| formula | symmetry | case | theory | remark | E_ads(N) from RPBE [eV] |
|---|---|---|---|---|---|
| Zn2FeCr3O8 | R-3m | (0001) surface | RPBE | - | 1.05 |
| ordered In0.5Al0.5Bi | I-42d, No. 122 | - | RPBE | - | 0.83 |
| ordered DySe0.5S0.5 | R3m, No. 160 | (01-12) face | RPBE | - | -0.86 |
| Al2GaFe3 | Pmmm, No. 47 | (110) face | RPBE | - | -0.53 |
| Co2ZrB2 | I4/mmm, No. 139 | (001) face | RPBE | - | -1.97 |
| Rh3SrSb2 | C2/m, No. 12 | - | RPBE | +0.20 eV on another face | -0.13 |
| V4AlC3 MAX phase | P63/mmc | (10-10) surface | RPBE | - | -1.06 |
| Sc6Se5 | C2/m, No. 12 | - | RPBE | - | -2.72 |